Q: What does MACE-MPA-0 (machine-learned potential) give for Zr2TiPt2Ni in P21/m (remark: doubtful: the cell and its end members may not have kept one structure)?
A: The E_mix (ref. Ti3Pt2Ni and Zr3Pt2Ni, both P21/m) is 22.96 meV atom⁻¹.